PET-OMAD-S (machine-learned potential) gives tetragonal RuNiGaAl (P4mm) ((001) in-plane biaxial strain of -2%) an average volume per atom of 12.3 Å³/atom.
SevenNet-0 (machine-learned potential) predicts that Ba2TiPbO6 (P4/mmm) has an average volume per atom of 14.8 Å³/atom.
MACE-MPA-0 (machine-learned potential) gives tetragonal AuIn (P4/mmm) an average volume per atom of 21.1 Å³/atom.
SevenNet-l3i5 (machine-learned potential) predicts that trigonal NiZnInSb (P3m1) ((0001) in-plane biaxial strain of +1%) has an average volume per atom of 20.2 Å³/atom.